| Compound | Space group | Functional | E_above_hull [meV atom⁻¹] | Mass density [g/cm^3] |
|---|---|---|---|---|
| Na₂NiO₂ | Cmc2₁ | r2SCAN+U | 0.0 | 3.91 |